According to AM05, Ti5Zn2Ga5 (C2/m) has a density of states N(E) averaged over approximately EF ± 0.4 eV of 0.609 states/eV per atom.

At the GGA-PBEsol level, an In-for-vanadium substitution in monoclinic LaVO4 (12.5% In) shows a total magnetic moment per cell of 2 μ_B and a largest on-site spin moment of 0.551 μ_B.

According to r²SCAN+D3(BJ), HfZrIrW3 (R3m) has an E_form of -0.30 eV/atom.

At the DFT-LDA level, a neutral Ti interstitial in ordered Hf0.5Ti0.5NiGe2 (P4mm) (32-atom cell, from the pure elements) (remark: doubtful: it includes the strain energy of another functional's geometry) shows a ΔEf of 0.85 eV.